Calculated properties

| formula | space group | functional | interband ε2 (3 eV) | interband ε2 (5 eV) |
|---|---|---|---|---|
| Nb2FeAu | P4/mmm | DFT-r2SCAN | 18 | 10 |